At the MACE-MPA-0 (machine-learned potential) level, Mn3Fe2Ge3 (P63/mcm) shows a shear modulus (Hill average) of 56.02 GPa, a Young's modulus (Hill average) of 142.3 GPa, an elastic constant C11 of 173.4 GPa, an elastic constant C12 of 77.14 GPa, an elastic constant C13 of 49.34 GPa and an elastic constant C33 of 231.6 GPa.
At the PET-OMat-S (machine-learned potential) level, Ru3Pt2Ag (Cm) shows a shear modulus (Hill average) of 98.32 GPa, a Young's modulus (Hill average) of 256.9 GPa, a Poisson's ratio (Hill average) of 0.306, a longitudinal speed of sound in a polycrystal of 4.878 km/s, a transverse speed of sound in a polycrystal of 2.577 km/s and an elastic Debye temperature of 347.9 K.
At the PET-OMat-S (machine-learned potential) level, Zr3TiNi4In2Sb2 (C2) shows a shear modulus (Hill average) of 67.02 GPa, a Young's modulus (Hill average) of 168.8 GPa, a highest zone-centre vibration of the computed cell of 234.5 cm⁻¹, an energy of mixing from Ti2Ni2InSb and Zr2Ni2InSb in the I-42d structure of 11.17 meV/atom, a Poisson's ratio (Hill average) of 0.260 and a longitudinal speed of sound in a polycrystal of 5.227 km/s.
At the MACE-MPA-0+D3(BJ) (machine-learned potential) level, Mg2Zn2SSeTe2 (P-4) shows a shear modulus (Hill average) of 18.44 GPa, a Young's modulus (Hill average) of 49.35 GPa, an elastic constant C11 of 66.01 GPa, an elastic constant C12 of 43.86 GPa, an elastic constant C13 of 43.60 GPa and an elastic constant C33 of 62.96 GPa.